## GaAlLu2C2 in Pm
optB88-vdW results
remark: doubtful: it includes the strain energy of another functional's geometry
mixing enthalpy with respect to Cmcm LuAlC and Cmcm LuGaC: -4.212 meV atom⁻¹

## PdV5 in C2/m
HSEsol results
electronic density of states near the Fermi level (within about 0.4 eV): 0.628 states/eV per atom

## Y4InSnC2 in P-6m2, Ge substituting for In, 1 in 4
vdW-DF2 results
electronic density of states near the Fermi level (within about 0.4 eV): 0.466 states/eV per atom

## Zn3IrSc4 in P4/mmm, neutral scandium-on-zinc antisite (site 1 of 3), 32-atom cell, from the pure elements
HSE06 results
remark: doubtful: it includes the strain energy of another functional's geometry
defect formation energy: 1.97 eV

## Al3BP3As in Pmm2, selenium substitutional on arsenic, 1 in 4
PBEsol results
substitution energy: -0.10 eV

## Na2CN2(100) slab in C2/m, 9.5 Å film
HSE06 results
CBM depth below vacuum: 1.41 eV

## NiPt2Fe3(100) slab in C2/m, 12.8 Å film
r2SCAN results
electronic density of states near the Fermi level (within about 0.2 eV): 0.650 states/eV per atom
spin polarization near EF: -55.09 %
largest single-site spin moment (m_max): 3.269 μ_B

## Ge2BiInTe5 in P3m1
SCAN+rVV10 results
electronic density of states near the Fermi level (within about 0.4 eV): 0.290 states/eV per atom

## GaTaOCl4 in C2, free-standing 2D crystal, 1 layer
rVV10 results
harmonic mean of the directional hole effective masses: 0.722 m_e

## ZnIr2Se4 in I41/amd, S substituting for Se, 1 in 16
r2SCANh results
computed maximum gap around the Fermi energy: 1.518 eV
computed energy of the lowest unoccupied state relative to the highest occupied state: 1.518 eV

## Ta3Al, (010) film, about 10 Å thick (on the ordered crystal's own axes), with In for the outermost Al
HSE06 results
WF: 4.73 eV

## C14 Laves phase Co2Nb, hafnium substitutional on niobium, 1 in 12
r2SCAN+rVV10 results
remark: doubtful: it includes the strain energy of another functional's geometry
substitution energy: -0.43 eV

## KAg2AlF6 in R-3, Hg substituting for Al, 1 in 4
LDA results
net spin magnetic moment per cell: 1 μ_B
largest single-site spin moment (m_max): 0.152 μ_B

## Nb2CN in Cmc21
r2SCAN-L results
electronic density of states near the Fermi level (within about 0.4 eV): 0.542 states/eV per atom

## FeCo2Al8 in Immm
PBEsol results
remark: not the ground state
electronic density of states near the Fermi level (within about 0.4 eV): 0.327 states/eV per atom
spin polarization near EF: -1.52 %
largest single-site spin moment (m_max): 0.810 μ_B

## Rh5Ge3, thin film exposing the (100) face, about 14 Å thick, with Au for the outermost Rh
r2SCAN-L results
electronic density of states near the Fermi level (within about 0.2 eV): 0.523 states/eV per atom